aqueous [NbOF(OH)3(H2O)]⁻, distorted octahedral, singlet | B3LYP-D4/C-PCM with no outer waters | interatomic distance between bonded niobium and fluorine atoms 1.999 Å | Nb–O distance (terminal oxo) 1.751 Å | shortest niobium–hydroxide bond length 1.985 Å | longest Nb–OH bond length 2.016 Å | d(Nb–OH2) 2.537 Å